Simulation summary

GdCo2IrPt2 (space group Imma) was studied in GGA-PBEsol, where its average nearest-neighbor distance around Co (CN = 8) equals 2.554 angstrom.